Computed values

| Compound | Symmetry | Functional | Result |
|---|---|---|---|
| In2AsN | I-42d | r²SCAN+rVV10 | density 6.35 g cm⁻³; formation energy ΔEcp relative to the most competing phases 105 meV atom⁻¹; crystal binding energy relative to isolated atoms 3.44 eV atom⁻¹; electronic density of states at the Fermi level N(EF) 0.00 per eV per atom |
| Y11Ni4In9 | Cmmm | r2SCAN meta-GGA | density 6.57 g cm⁻³; formation energy ΔEcp relative to the most competing phases -6 meV atom⁻¹; crystal binding energy relative to isolated atoms 4.18 eV atom⁻¹; electronic density of states at the Fermi level N(EF) 0.52 per eV per atom |
| NbGe6 | C2 | r2SCAN meta-GGA | density 6.06 g cm⁻³; formation energy ΔEcp relative to the most competing phases 136 meV atom⁻¹; crystal binding energy relative to isolated atoms 4.25 eV atom⁻¹; electronic density of states at the Fermi level N(EF) 0.24 per eV per atom |
| TiSe2S | P21/m | r²SCAN+rVV10 | density 4.79 g cm⁻³; formation energy ΔEcp relative to the most competing phases 29 meV atom⁻¹; crystal binding energy relative to isolated atoms 4.38 eV atom⁻¹ |
| CoO2 | Fd-3m | r²SCAN+U | density 4.91 g cm⁻³ |
| BaWC2 | Cmce | r²SCAN+rVV10 | density 7.25 g cm⁻³; crystal binding energy relative to isolated atoms 6.43 eV atom⁻¹; electronic density of states at the Fermi level N(EF) 0.048 per eV per atom |
| Ga2MoO6 | Pbcn | r²SCAN+rVV10 | density 5.91 g cm⁻³; formation energy ΔEcp relative to the most competing phases 33 meV atom⁻¹; crystal binding energy relative to isolated atoms 5.33 eV atom⁻¹ |
| ZrRuO4 | I41md | r2SCAN meta-GGA | density 6.03 g cm⁻³; formation energy ΔEcp relative to the most competing phases 123 meV atom⁻¹; crystal binding energy relative to isolated atoms 6.24 eV atom⁻¹ |